Calculated properties

Task: estimate the HSE06 result for NaLiBe2P2 in P-3m1, trigonal.
Answer: computed smallest direct gap 2.748 eV